Mg30NiCoO32 (#123) by r²SCAN+U → V_zz(Ni) 0.106 ×10²¹ V/m², quadrupole asymmetry parameter for nickel 0.00, abs(C_Q) for Ni 0.417 MHz, highest NQR transition frequency for Ni 0.209 MHz, V_zz(Co) 10.7 ×10²¹ V/m², quadrupole asymmetry parameter for cobalt 0.02